Computed values

We ran DFT-PBE on Zn4SSeTe2 in R3m and found that its D_calc is 5.078 g cm⁻³, its ⟨d_NN⟩ is 2.501 Å, its lattice parameter a is 4.174 Å, its c-axis lattice parameter is 40.82 Å and its average of the 4 shortest interatomic distances from the Zn site is 2.557 Å. When Al3 Ga1 In1 Sb5 in Imm2, #44 is calculated with DFT-PBEsol, the D_calc is 4.809 g cm⁻³, the ⟨d_NN⟩ is 2.683 Å, the lattice parameter a is 4.405 Å, the cell length b is 4.408 Å, the c-axis lattice parameter is 31.09 Å and the average of the 4 shortest interatomic distances from the Sb site is 2.697 Å. When Al4 Mg1 O8 Zn1 in F-43m, #216 (-1% [001] uniaxial strain) is calculated with DFT-PBE, the D_calc is 3.975 g cm⁻³, the ⟨d_NN⟩ is 1.930 Å, the minimum distance from Mg to its nearest neighbors is 1.960 Å, the first-shell Mg bond distance (max.) is 1.960 Å and the strain averaged over the two transverse directions is 0.356 %. When As1 Bi3 Se3 in R3m, #160 is calculated with DFT-r2SCAN, the D_calc is 6.567 g cm⁻³, the ⟨d_NN⟩ is 2.508 Å, the lattice parameter a is 10.95 Å, the c-axis lattice parameter is 6.857 Å and the average of the 14 shortest interatomic distances from the Bi site is 3.905 Å.